Computed values

With hybrid DFT (HSE06), we obtain for near-interface Sn_Ga in an a-Al2O3/a-InGaZnO4 stack (0.6 Å into the amorphous InGaZnO4 from interface 1) (remark: one site in one model; shallow levels aren't counted) a q for E_VBM ≤ EF ≤ E_CBM in a-InGaZnO4 of 1 e.

With TASK, we obtain for a near-interfacial (V_O + NH) defect in a-SiO2/a-InGaZnO4 heterostructure model 2 (0.5 Å into the amorphous InGaZnO4 from interface 2) (remark: one site in one model; shallow levels aren't counted) a q for E_VBM ≤ EF ≤ E_CBM in a-InGaZnO4 of 0.00 e.